DFT results

| compound | system | functional | result |
|---|---|---|---|
| intermediate in the aqueous cleavage of the Ge-Ge bond of GeH2(GeH3)-GeH3 (a cluster model of germanium) by water | 2 further explicit waters, in pure water, direct path with no adduct; at this point: with the bond broken and a new group on the center | B3LYP-D4/C-PCM | Ge-Ge bond distance (bond to the leaving group) 4.570 Å; internuclear separation R(Ge–O) of the new bond 1.866 Å; angle of the new bond relative to the bond to the leaving group 50 deg |
| second transition state in the aqueous cleavage of the Ge-Ge bond of GeH-Ge at a corner of a ten-atom cage cut from germanium and capped with H, as on a (111) face (a cluster model of germanium) by OH⁻ | 3 further explicit waters, etchant at 1 mol/L, direct path with no adduct; at this point: H transfer | B3LYP-D4/C-PCM | Ge-Ge bond distance (bond to the leaving group) 4.188 Å; magnitude of the imaginary wavenumber 1241 1/cm |